LDA run on NiCoPt2 (C2/m, No. 12) finished: electronic DOS in a window of about ±0.2 eV centered on the Fermi energy = 1.228 states/eV per atom, mean Fermi speed = 2.952 10⁵ m/s, electron spin polarization in an energy window around E_F = -58.38 %, largest single-site spin moment (m_max) = 1.880 μB
r2SCAN+SOC run on InZn3Zr2 (Pmm2, No. 25) finished: electronic DOS in a window of about ±0.2 eV centered on the Fermi energy = 0.476 states/eV per atom
PBEsol run on MgHg3S2Se2 (R3m) finished: electronic DOS in a window of about ±0.2 eV centered on the Fermi energy = 0.410 states/eV per atom
rSCAN run on GaMoW (I4mm, No. 107), fixed TaMoGa cell finished: electronic DOS in a window of about ±0.2 eV centered on the Fermi energy = 0.813 states/eV per atom, mean Fermi speed = 3.790 10⁵ m/s